Computed values

With PBEsol on HSE06 geometries, we obtain for Hf on Al's site next to a vacancy of Al in wurtzite AlN (P63mc) (charge -1, spin 1/2, about C1 symmetry, nucleus: Al with 4 N at 1.87 to 1.90 Å, 1.87 Å from the atom with the most spin) (remark: the sign means little, as η is near 1) an aluminum-27 nuclear quadrupole coupling eQV_zz/h of 3.67 MHz.
With HSE06, we obtain for a calcium-on-aluminum substitution adjacent to a zirconium-on-aluminum substitution in alpha-Al2O3 (charge +2, spin 1, about C1 symmetry, nucleus: Al with 6 O at 1.80 to 2.03 Å, 1.97 Å from the atom with the most spin, mean of 2 alike) an aluminum-27 nuclear quadrupole coupling eQV_zz/h of 4.96 MHz, an EFG asymmetry parameter η of 0.31, a net unpaired spin inside the atomic Voronoi polyhedron of -0.007 electrons, a s-orbital spin population in the atom's PAW sphere of -0.002 electrons, a local p-channel spin population (PAW-sphere projection) of -0.003 electrons and an integrated d spin density inside the atomic PAW sphere of -0.002 electrons.